Calculated properties

aqueous-phase [Bi(CH3N5)(OH)2(H2O)3]+ (distorted octahedral, singlet, ligand bound by 1 ring N, protonated at ring N; ligand, in any protonation state: 5-aminotetrazolate) was studied in B3LYP-D4/C-PCM with no outer waters, where its O-H bond length of the most positive H equals 0.972 Å, its zero-point energy equals 422.2 kJ/mol and its coordination number of Bi equals 6.
aqueous [Ge(H3SiO4)(H2O)3]⁺ (seesaw, singlet, ligand bound by 1 O, protonated at O ×3; ligand, in any protonation state: silicate) was studied in B3LYP-D4/C-PCM with no outer waters, where its O-H bond length of the most positive H equals 0.973 Å, its zero-point energy equals 320.1 kJ/mol and its coordination number of Ge equals 4.
aqueous-phase [PtBr(H2O)3]+ (singlet square-planar complex) was studied in B3LYP-D4/C-PCM with no outer waters, where its O-H bond length of the most positive H equals 0.976 Å, its zero-point energy equals 205.9 kJ/mol and its coordination number of Pt equals 4.
Within B3LYP-D4/C-PCM with no outer waters, [Ti(C4H3O5)(OH)3]²⁻ dissolved in water (distorted octahedral, singlet, ligand bound by 1 alcohol O and 2 carboxyl O; ligand, in any protonation state: L-malate) is found to have a O-H bond length of the most positive H of 0.969 Å, a zero-point energy of 298.8 kJ/mol and a coordination number of Ti of 6.
the water-solvated [Pt(C5H7O2)(OH)3(H2O)2] complex (octahedral, singlet, ligand bound by 1 C; ligand, in any protonation state: acetylacetonate) was studied in B3LYP-D4/C-PCM with no outer waters, where its O-H bond length of the most positive H equals 0.974 Å, its zero-point energy equals 533.9 kJ/mol and its coordination number of Pt equals 6.
Within B3LYP-D4/C-PCM with no outer waters, [VOF(OH)3]²⁻ dissolved in water (distorted square pyramidal, doublet) is found to have a O-H bond length of the most positive H of 0.968 Å, a zero-point energy of 114.8 kJ/mol and a coordination number of V of 5.
the water-solvated [NbO(H3SiO4)2(OH)(H2O)2] complex (distorted octahedral, singlet, ligand bound by 2 O, protonated at O ×6; ligand, in any protonation state: silicate) was studied in B3LYP-D4/C-PCM with no outer waters, where its O-H bond length of the most positive H equals 0.971 Å, its zero-point energy equals 421.4 kJ/mol and its coordination number of Nb equals 6.
Within B3LYP-D4/C-PCM with no outer waters, aqueous [Cd(C5H7O2)(OH)(H2O)2] (distorted trigonal bipyramidal, singlet, ligand bound by 2 carbonyl O; ligand, in any protonation state: acetylacetonate) is found to have a O-H bond length of the most positive H of 0.971 Å, a zero-point energy of 445.5 kJ/mol and a coordination number of Cd of 5.
Within B3LYP-D4/C-PCM with no outer waters, TiO(C2H5NO2)2(H2O)3²⁺ (aq) (distorted octahedral, singlet, ligand bound by 2 carboxyl O, protonated at amine N ×2; ligand, in any protonation state: glycinate) is found to have a O-H bond length of the most positive H of 0.971 Å, a zero-point energy of 644.4 kJ/mol and a coordination number of Ti of 6.
Within B3LYP-D4/C-PCM with no outer waters, aqueous-phase [Sc(NO3)(OH)(H2O)4]+ (distorted pentagonal bipyramidal, singlet, ligand bound by 2 O; ligand, in any protonation state: nitrate) is found to have a O-H bond length of the most positive H of 0.971 Å, a zero-point energy of 327.2 kJ/mol and a coordination number of Sc of 7.
Within B3LYP-D4/C-PCM with no outer waters, aqueous-phase [Hf(C2H3O2)(OH)2(H2O)4]+ (distorted dodecahedral, singlet, ligand bound by 2 carboxyl O; ligand, in any protonation state: acetate) is found to have a O-H bond length of the most positive H of 0.971 Å, a zero-point energy of 460.0 kJ/mol and a coordination number of Hf of 8.
Within B3LYP-D4/C-PCM with no outer waters, Fe(C2H7NO)2(H2O)2²⁺ (aq) (octahedral, quintet, ligand bound by 2 alcohol OH and 2 amine N, protonated at coordinated alcohol O ×2; ligand, in any protonation state: ethanolamine) is found to have a O-H bond length of the most positive H of 0.971 Å, a zero-point energy of 656.2 kJ/mol and a coordination number of Fe of 6.